Calculated properties

vapor-phase GeH<sub>2</sub> insertion into a bond of ScBr<sub>3</sub> producing Sc(GeH<sub>2</sub>Br)Br<sub>2</sub> by CCSD(T)//ωB97X-D3(BJ) (remark: the same calculation in ωB97M-V missed its lab check on transition metals' reaction enthalpies; the bond is only partly broken in the product) => reaction enthalpy at 298 K -151.6 kJ/mol